DFT results

scission of surface-bound CH₂CH into surface-bound CH₂ and CH on Ir(100) | rev-vdW-DF2 | C···C distance in the TS, breaking bond: 1.91 Å | TS imaginary mode frequency with a frozen slab (absolute value): 379 cm^-1 | net Bader charge of the adsorbate at the transition state: -0.34 e | ZPE(TS) − ZPE(reactant state): 0.02 eV
InGaZnO₄ in the amorphous phase, O atom (bonded to 1 In, 1 Ga and 1 Zn; 3.93 Å from the defect) at an O vacancy holding one H (charge -1; as H on metal; the missing O was bonded to 3 In and 1 Zn; nearest metals In at 2.1 Å, In at 2.1 Å, In at 2.4 Å, Zn at 2.4 Å and Zn at 3.0 Å) | HSE06 on r2SCAN geometries (remark: such values missed their lab check; a learned potential made the glass; it may ionize in a larger cell; metals trap two of the electrons, and in HSE06 such forms are almost never as stable as charge +1) | C_Q(¹⁷O): 3.70 MHz
Al₂O₃ on In₀.₅Ga₀.₅As(001) with As termination, O atom (bonded to 3 Al at 1.77 to 1.87 Å; 2.7 Å from the defect's centre; 2.2 Å into the amorphous Al2O3 from the interface) at an O vacancy with added F (charge +1; 0.9 Å into the amorphous Al2O3 from the interface) in a stack | r2SCAN ΔSCF on HSE06 geometries (remark: atoms' shifts narrowly missed their lab check; one small model of the interface; the alloy is an ordered stand-in) | O 1s CLS vs. the same atom with the defect absent: 0.96 eV
NH₂/NH-terminated β-Si₃N₄(0001) (6.0 NH₂/nm², 6.0 NH/nm²), etch step (*N)HfF3 + HF(g) + H2O(g) → *NH + HfF4(g) + H2O(g) (HF breaking the last Hf-N back bond, with H2O as the proton's relay; once the site has reacted with 2 HF; Hf in place of the reacting Si atom; the site also has a dative bond to *NH2), simulation box with 1.50 nm² in-plane area | r2SCAN+rVV10 | vibrational zero-point correction to ΔE‡ with respect to the pre-reaction adsorption complex: 0.00 eV | transition-state ZPVE relative to that of the separated reactants: 0.14 eV | zero-point vibrational energy (ZPVE) correction to the coadsorption energy of the two unreacted molecules: 0.14 eV | zero-point energy correction to the reaction energy from separated reactants to separated products: 0.05 eV
α-quartz silica (space group P3₂21), Ir interstitial, charge 0, spin 1/2, about C1 symmetry, nucleus: O with 2 Si at 1.61 to 1.63 Å, 2.91 Å from the atom with the most spin | DD-PBE0 on HSE06 geometries | ¹⁷O isotropic hyperfine coupling constant: -8.10 MHz | uniaxial hyperfine constant b of the oxygen-17 nucleus (A∥ = a + 2b): -2.33 MHz | quadrupolar coupling constant χ of oxygen-17: -5.57 MHz | ∫(ρ↑ − ρ↓) dV over the atom's Voronoi cell: 0.018 electrons
substrate-free Hf₀.₅Zr₀.₅O₂ film with a thickness of 7 cation layers, cut parallel to the (101) plane of the polar Pca21 crystal, c-axis polarization, alternating hafnium and zirconium planes, uncovered surfaces | PBEsol on r2SCAN+rVV10 geometries (remark: not checked against measurements; it may have no barrier to the lower form; only metastable) | vacuum level difference between the polar faces (positive minus negative): -1.77 eV
amorphous multicomponent oxide with In, Ga and Zn cations in a mole ratio of 3:2:1, Zn atom (bonded to 3 O; to 4 O without the defect; 2.55 Å from the defect) at an O vacancy holding one H (charge +1; as H on metal; the missing O was bonded to 1 In, 1 Ga and 2 Zn; nearest metals Ga at 1.9 Å, Zn at 2.3 Å, In at 2.5 Å, Zn at 2.6 Å and Ga at 3.2 Å) | r2SCAN meta-GGA (remark: not checked against measurements; a learned potential made the glass; includes a lasting rearrangement of the glass; without the cell's charged background, about 0.2 eV higher per unit of positive charge; with the core hole its sign may differ) | Zn 1s binding energy shift in the initial-state approximation, relative to the Zn mean in the pristine film: 0.33 eV | defect-induced initial-state shift in the Zn 1s binding energy of the same atom: 0.42 eV
•In≡P2O dangling bond with an added F, near the Al₂O₃/InP(001) interface with In termination, 0.4 Å into the InP from interface 1, its upper cation-terminated (001) face against Al₂O₃ | r2SCAN meta-GGA (remark: one site in one model; includes a wider rearrangement of the stack; the site was built around H, so may be tight; a lower structure may be missing; the passivant also bonds to other atoms; not checked against measurements) | passivation reaction energy Er (products minus reactants) using F₂ molecules as the reference, with the Fermi level halfway between the InP band edges: -3.97 eV | ΔEr of passivation by HF releasing 1/2 H₂ (ΔEr < 0 exothermic), EF = midgap of InP: -1.15 eV
In₂O₃ in the amorphous phase, nearest metal to an H on metal at an O vacancy holding two H (charge +2) | r2SCAN meta-GGA (remark: such values missed their lab check, which had only other elements; a learned potential made the glass) | 7-site mean of the magnitude of C_Q = eQV_zz/h for In-115 where the atom in question is In: 246 MHz | minimum magnitude of the ¹¹⁵In quadrupolar coupling constant C_Q over 7 In sites: 85 MHz | maximum magnitude of the ¹¹⁵In quadrupolar coupling constant C_Q over 7 In sites: 363 MHz | variability (1 SD) in the magnitude of the ¹¹⁵In QCC (C_Q) across 7 In-occupied sites: 102 MHz
wurtzite gallium nitride, Fe substitutional on Ga complexed with the F interstitial, spin state with total moment 3 μB for defect charge +1 and 4 μB for defect charge 0, metastable form of the defect at charge 0 | HSE06 + one-dimensional multiphonon theory (remark: the same atoms are lower as another defect; may be a broken-symmetry spin state; the pair isn't bound at some charges; such values missed their lab check badly, and real capture can be far faster) | direct NMP hole capture cross section, 300 K, charge state 0: 5.3e-15 cm² | direct NMP hole capture cross section, 150 K, charge state 0: 5e-15 cm² | direct NMP hole capture cross section, 450 K, charge state 0: 5.4e-15 cm² | hole capture coefficient Cp at room temperature by direct multiphonon capture, initial charge state 0: 5.4e-08 cm³/s | Ea(σp) near 300 K, q = 0 before capture: 0.00 eV
Al_Hf at the (101) twin boundary in monoclinic HfO₂, charge state q = -1, one solute per 0.82 nm² of boundary | HSE06 hybrid DFT (remark: not checked against measurements; no finite-size charge correction) | impurity segregation energy at the most favourable site with respect to a substitutional lattice site in bulk HfO₂ (negative = exothermic): -0.64 eV
initially bare W(110), then modified (added H: 4.7 per nm²), recoil ejection of W from the surface, kick along the outward normal to the W atom, which has 10 W-W and 2 W-H bonds to the surface and lies 1.11 Å below the highest atom, 0.85 nm² cell at 0 K | r2SCAN+rVV10 on r2SCAN geometries (remark: the same calculation in r2SCAN missed its lab check on differences between elements' cohesive energies; the free atom's calculated spin isn't the real one's) | frozen-geometry removal energy E_rem of neutral W: 10.69 eV
2×1-reconstructed Si(100) surface with each dimer atom capped by a single hydrogen atom, reaction Si-H* + AlMe2Cl → Si-Me* + AlHMeCl (ligand's swap with surface hydrogen), simulation box cross-sectional area: 1.18 nm2 | transition-state theory on r2SCAN+rVV10 (remark: not checked against measurements) | decadic logarithm of the unimolecular rate constant (s⁻¹) for reaction of the adsorbed complex at 300 °C: 1.7 | decadic logarithm of the unimolecular rate constant (s⁻¹) for reaction of the adsorbed complex at 400 °C: 3.1
rock salt AlN with Zn on 12.5% of the cation sites and Ge on 12.5% of the cation sites, stress-free, one quasi-random Al36Zn6Ge6N48 cell | HSE06 on r2SCAN+rVV10 geometries (remark: the same calculation in r2SCAN+rVV10 missed its lab check) | total energy relative to the wurtzite structure: 443.0 meV per formula unit
sapphire (alumina), Hf substitutional on Al complexed with the O vacancy, charge -3, atom: Hf with 5 O at 2.10 to 2.35 Å and 3 Al at 2.51 to 2.56 Å, part of the defect | r2SCAN meta-GGA | QTAIM atomic charge of Hf in the ground state: 1.18 e
Ta (space group Im-3m), Ar trapped at a vacancy, Ar next to 9 Ta | PBEsol on rescaled r2SCAN geometries (remark: not checked against measurements) | binding energy of interstitial argon to the vacancy excluding ZPE (positive for attraction): 4.58 eV | vacancy trap binding energy for the argon interstitial (attraction positive, r2SCAN ZPVE included): 4.61 eV